Computed values

1. Cd2SSe (P4/mmm, no. 123), at 2 GPa: LDA lattice constant a 3.835 Å, lattice constant c 5.433 Å, density 6.980 g/cm³, mean distance to the nearest neighbour 2.712 Å, shortest distance from Cd to its first shell of neighbours 2.712 Å, longest distance from Cd to its first shell of neighbours 2.717 Å
2. MoW2Si6 (C222, no. 21): r²SCAN lattice constant a 4.582 Å, lattice constant b 7.942 Å, lattice constant c 6.600 Å, density 8.742 g/cm³, mean distance to the nearest neighbour 2.559 Å, shortest distance from Mo to its first shell of neighbours 2.568 Å